{"compound": "EuSc2O4", "space_group": "Cmcm", "method": "r2SCAN", "maximum local magnetic moment [Bohr magnetons]": 6.56, "saturation magnetic polarisation Js [T]": 0.00, "unsigned degree of spin polarisation at EF [%]": 0.0, "energy of the lowest non-ferromagnetic order relative to the ferromagnetic state [meV per magnetic atom]": -6}
{"compound": "RaSnSe2S", "space_group": "Pnma", "method": "HSE06", "computed band gap [eV]": 1.25}
{"compound": "AgPO3", "space_group": "P212121", "method": "PBE", "ΔHf [eV per atom]": -1.52}
{"compound": "Mn4P2Se", "space_group": "I-4m2", "method": "r2SCAN+rVV10", "ρ [g/cm³]": 4.30, "formation energy ΔEcp relative to the most competing phases [meV/atom]": 77, "cohesive energy per atom [eV per atom]": 3.99}
{"compound": "LuPdGe", "space_group": "Imm2", "method": "r2SCAN", "cell volume per atom [Å^3/atom]": 18.5}
{"compound": "orthorhombic AgAs", "space_group": "P212121", "method": "r2SCAN+rVV10", "ΔHf [eV per atom]": 0.12}
{"compound": "monoclinic LiSr2Be2N3", "space_group": "C2/c", "method": "r2SCAN+rVV10", "ΔHf [eV per atom]": -0.99}
{"compound": "rhombohedral LuHfAsSe", "space_group": "R3m", "method": "r2SCAN", "ρ [g/cm³]": 9.94, "formation energy ΔEcp relative to the most competing phases [meV/atom]": 185, "cohesive energy per atom [eV per atom]": 5.42, "D(EF) [per eV per atom]": 0.44}
{"compound": "CdNiTeO6", "space_group": "R3", "method": "r2SCAN+U", "ρ [g/cm³]": 5.87}
{"compound": "orthorhombic FeGaTeO6", "space_group": "Cmmm", "method": "r2SCAN+U", "net magnetic moment μ [Bohr magnetons per atom]": 0.00}
{"compound": "Ag3NiCl8", "space_group": "P-3", "method": "r2SCAN+U", "ΔHf [eV per atom]": -0.61}
{"compound": "tetragonal Mg(BF4)I", "space_group": "P42/ncm", "method": "r2SCAN", "ρ [g/cm³]": 3.27, "formation energy ΔEcp relative to the most competing phases [meV/atom]": 31, "cohesive energy per atom [eV per atom]": 4.63}
{"compound": "tetragonal CsTl2LaO5", "space_group": "P4/mmm", "method": "r2SCAN", "computed band gap [eV]": 0.00}
{"compound": "tetragonal LiCuP2N4", "space_group": "I-4", "method": "diffusion Monte Carlo on cohesion (with LDA's fixed nodes)", "DMC cohesive energy [eV per atom]": 4.45}
{"compound": "monoclinic Gd2Pd2Pt5", "space_group": "C2/m", "method": "r2SCAN", "maximum local magnetic moment [Bohr magnetons]": 7.06, "saturation magnetic polarisation Js [T]": 1.02, "unsigned degree of spin polarisation at EF [%]": 4, "energy of the lowest non-ferromagnetic order relative to the ferromagnetic state [meV per magnetic atom]": 2}
{"compound": "hexagonal BaAlSi", "space_group": "P-6m2", "method": "r2SCAN", "ρ [g/cm³]": 3.82, "formation energy ΔEcp relative to the most competing phases [meV/atom]": -30, "cohesive energy per atom [eV per atom]": 3.90, "D(EF) [per eV per atom]": 0.46}